First-principles data

With r2SCAN ΔSCF on r2SCAN+rVV10 geometries, we obtain for a surface Co atom (bonded to 9 Co, and to Si of the adsorbate; level with the adsorbate-free surface's top heavy atom) beside the adsorbed product of the step SiCl4 → SiCl3* + Cl* on adsorbate-free Co (0001) facet (θ = 1.19 nm⁻²) (remark: its lab check passed, but had no case like this; its calibration, in a metal, may not carry over; the product may have lower forms; about the mean of a spin-split line) an EB(Co 2p3/2) (EF = 0, calibrated to one experimental line) of 778.44 eV.